DFT results

compound	symmetry	case	functional	remark	result
Zr5Ge4	P6_3/mcm	Nb_Zr (8-fold site), 1 of 20 replaced	DFT (PBEsol)	-	mean density of states in a window of roughly ±0.4 eV centred on EF 0.464 states/eV per atom
AgTi2	I4/mmm	Cd_Ti, x_Cd = 25%	r2SCAN meta-GGA	-	mean density of states in a window of roughly ±0.4 eV centred on EF 0.924 states/eV per atom
CuMgP	P6_3/mmc	-	DFT-LDA	-	mean density of states in a window of roughly ±0.4 eV centred on EF 0.122 states/eV per atom
Bi2Ba5P	P-1	neutral v_Bi, periodic cell with 32 atoms	r2SCAN meta-GGA	-	mean density of states in a window of roughly ±0.4 eV centred on EF 0.629 states/eV per atom
Co2AgCu4	R3m	Au substituting for Co (site 1 of 2), 25% Au	r2SCAN meta-GGA	-	mean density of states in a window of roughly ±0.4 eV centred on EF 0.456 states/eV per atom; spin polarization P close to the Fermi level -40.60 %; total spin magnetic moment of the cell 5.604 μ_B; largest local spin magnetic moment μ_spin 1.960 μ_B
W2Se3Te	-	S_Se (site 1 of 3) in a sheet, x_S = 5.56%	DFT (PBEsol)	-	mean density of states in a window of roughly ±0.4 eV centred on EF 0.236 states/eV per atom
Cu4PtPd3	Im-3m	-	HSE12s	doubtful: the average over energy may be far from the value at the Fermi level itself, and can even change the other way	mean density of states in a window of roughly ±0.4 eV centred on EF 0.458 states/eV per atom
CaCu2Zn9	P6/mmm	neutral Cu vacancy, 36-atom cell	DFT-LDA	-	mean density of states in a window of roughly ±0.4 eV centred on EF 0.276 states/eV per atom
NiPS	P2_1/c	-	r2SCAN+rVV10	-	mean density of states in a window of roughly ±0.4 eV centred on EF 0.559 states/eV per atom
CuPtTi2	P4/mmm	neutral v_Cu, periodic cell with 32 atoms	DFT (PBEsol)	-	mean density of states in a window of roughly ±0.4 eV centred on EF 1.111 states/eV per atom
La8Bi3Te4Se	R-3m	S substituting for Te (site 2 of 2), 1 in 8	DFT-LDA	-	mean density of states in a window of roughly ±0.4 eV centred on EF 0.476 states/eV per atom
Zn2Mg7Ca3	R-3m	Ag_Zn, 1 of 8 replaced	r2SCAN meta-GGA	-	mean density of states in a window of roughly ±0.4 eV centred on EF 0.548 states/eV per atom
La4PSeS2	I-4m2	-	DFT (PBEsol)	-	mean density of states in a window of roughly ±0.4 eV centred on EF 0.486 states/eV per atom; G_VRH 44.30 GPa; E_Hill 113.0 GPa; max. Γ phonon freq. (computed cell) 265.1 cm^-1; alloy formation enthalpy from the I4/mmm parent compounds La4PSe3 and La4PS3 7.915 meV atom⁻¹; Poisson's ratio from the Hill-averaged bulk and shear moduli 0.276
hexagonal CuS	-	neutral v_Cu (3-fold site), periodic cell with 36 atoms	WC	-	mean density of states in a window of roughly ±0.4 eV centred on EF 0.385 states/eV per atom
Mo3VNb	C2/c	W_Mo (next to 7 Mo, 6 Nb and 1 V), 1 of 18 replaced	HSE06 hybrid DFT	-	mean density of states in a window of roughly ±0.4 eV centred on EF 0.497 states/eV per atom
AgCu2Au	P4/mmm	-	DFT (PBEsol)	-	mean density of states in a window of roughly ±0.4 eV centred on EF 0.285 states/eV per atom
Y4CSb2	Fmmm	-	r2SCAN+SOC	-	mean density of states in a window of roughly ±0.4 eV centred on EF 0.691 states/eV per atom
AlMoNb2C2	P3m1	neutral v_C (site 4 of 4), periodic cell with 48 atoms	DFT (PBEsol)	-	mean density of states in a window of roughly ±0.4 eV centred on EF 0.418 states/eV per atom
RuI3	P6_3/mcm	Co_Ru, 1 of 6 replaced	r2SCAN+rVV10	doubtful: the cells may be in different spin or electronic states, so their differences needn't come from the stated change	mean density of states in a window of roughly ±0.4 eV centred on EF 0.580 states/eV per atom
Ga4NP2As	P3m1	neutral Ga_As, periodic cell with 32 atoms	DFT (PBEsol)	-	mean density of states in a window of roughly ±0.4 eV centred on EF 0.071 states/eV per atom
CoMn2O6	-	2D sheet	DFT (PBEsol)	not the ground state; doubtful: the cells may be in different spin or electronic states, so their differences needn't come from the stated change	mean density of states in a window of roughly ±0.4 eV centred on EF 0.554 states/eV per atom; spin polarization P close to the Fermi level -11.23 %
Mg4Sc5Ni	P4/mmm	Cd substituting for Mg (site 1 of 2), 25% Cd	r2SCAN meta-GGA	-	mean density of states in a window of roughly ±0.4 eV centred on EF 0.868 states/eV per atom
Au3Pd22Cu2Y9	P1	pair in the middle configuration	DFT (PBEsol)	-	mean density of states in a window of roughly ±0.4 eV centred on EF 0.456 states/eV per atom
IrBa2O4	I4/mmm	Sn_Ir, 1 of 5 replaced	DFT-LDA	-	mean density of states in a window of roughly ±0.4 eV centred on EF 0.397 states/eV per atom
Sn2GeSi2	P-1	Pb_Sn (next to 1 Ge, 2 Si and 1 Sn), 1 of 12 replaced	optB88-vdW	-	mean density of states in a window of roughly ±0.4 eV centred on EF 0.094 states/eV per atom
ZrTiN2	P4mm	S substituting for N (site 3 of 6), 1 in 24	r2SCAN+SOC	-	mean density of states in a window of roughly ±0.4 eV centred on EF 0.407 states/eV per atom
RuMn5Nb6	Immm	-	DFT (PBEsol)	-	mean density of states in a window of roughly ±0.4 eV centred on EF 0.660 states/eV per atom; G_VRH 91.77 GPa; E_Hill 244.5 GPa; Poisson's ratio from the Hill-averaged bulk and shear moduli 0.332; isotropic aggregate VP 6.329 km/s; transverse elastic wave velocity in the polycrystal 3.172 km/s
CuAuLaCa	F-43m	neutral La_Au, periodic cell with 32 atoms	DFT (PBEsol)	-	mean density of states in a window of roughly ±0.4 eV centred on EF 0.752 states/eV per atom
InTi2N MAX phase	-	-	HSE12s	-	mean density of states in a window of roughly ±0.4 eV centred on EF 0.369 states/eV per atom
Hf4SSeTe6	Pm	neutral O_i, periodic cell with 24 atoms	rVV10	-	mean density of states in a window of roughly ±0.4 eV centred on EF 0.293 states/eV per atom
GaPdRh	I4mm	Au_Pd, 1 of 9 replaced	DFT (PBEsol)	-	mean density of states in a window of roughly ±0.4 eV centred on EF 0.648 states/eV per atom
Ta2Si	I4/mcm	Rh substituting for Si, 1 in 8	r2SCAN meta-GGA	-	mean density of states in a window of roughly ±0.4 eV centred on EF 0.553 states/eV per atom